crystal & space group & system & theory & remark & energy of substitution [eV] \\
\hline
tetragonal Rb$_2$ZrBr$_6$ & #87 & Cs$_\text{Rb}$, site fraction 1/8 & r2SCAN & - & -0.23 \\
InS & Pnnm & Si substituting for S, 1 in 16 & r2SCAN & - & 2.99 \\
Ga2Al3N5 & Imm2 & Cd substituting for Al (site 2 of 2), 1 in 15 & HSE06 & doubtful: it includes the strain energy of another functional's geometry & 6.61 \\
La2Pt4SnSi3 & C222 & Ga substituting for Si (5-fold site), 1 in 9 & r2SCAN & - & 0.10 \\
rhombohedral SrCaLa$_2$In$_4$ & #166 & Sn$_\text{In}$ (14-fold site), site fraction 1/16 & PET-MAD-S 1.6 (machine-learned potential) & - & -0.33 \\
cubic La$_3$AlO & #221 & N$_\text{O}$, site fraction 1/8 & PBEsol & - & 2.74 \\
LuPt2Si2 & P4/nmm & Hf substituting for Lu, 1 in 8 & PBEsol & - & 1.11 \\
cubic Zr$_2$Co$_6$B & #225 & Fe$_\text{Co}$, site fraction 1/24 & PET-OMat-S (machine-learned potential) & - & 0.40 \\
EuPt4In & F-43m & Ba substituting for Eu, 1 in 4 & PBEsol & - & 1.21 \\
FePd6In & P4/mmm & Ni substituting for Fe, 1 in 4 & r2SCAN & - & 0.87 \\
TiRuSi & Pnma & Hf substituting for Ti, 1 in 8 & r2SCAN & - & -0.19 \\
rhombohedral Ga$_2$SeS & #160 & I$_\text{Se}$, site fraction 1/7 & rev-vdW-DF2 & - & 1.48 \\
tetragonal SrPtAl$_6$ & #123 & Pd$_\text{Pt}$, site fraction 1/4 & SG4 & - & 0.70 \\
monoclinic Sc$_3$In$_3$Ga$_2$N$_8$ & #12 & S$_\text{N}$ (site 5 of 5), site fraction 1/24 & r2SCAN & - & 1.37 \\
In8As7Sb & P-4m2 & Si substituting for In (next to 3 As and 1 Sb), 1 in 16 & SG4 & doubtful: it includes the strain energy of another functional's geometry & 0.97 \\
Zr2TiVC4 & R3m & Cr substituting for V, 1 in 4 & PBEsol & - & 1.28 \\